Computed values

| Crystal | System | Theory | Remark | Result |
|---|---|---|---|---|
| substitutional Zn on the Al site at the Σ3 (112)[1-10] symmetric tilt grain boundary of CsCl-type RhAl | solute coverage of one atom per 0.87 nm² | DFT (r2SCAN) | not checked against measurements | minimum segregation energy over all sites, relative to a substitutional site in bulk RhAl (negative if bound) -0.01 eV |
| Mn-for-Al substitution at the coincidence-site-lattice interface of RhAl(110) with O-terminated α-quartz SiO2(0001) | solute on an Al site 0.8 Å from the interface, one per 1.25 nm², 10:6 cell match, 0° rotation, SiO2 strain 0.9% and -1.1% | DFT (r2SCAN) | not checked against measurements; an idealized interface, with no sites tried inside the SiO2; the partner has distorted | ΔE_seg from a substitutional site in bulk RhAl (negative = attractive) 0.38 eV |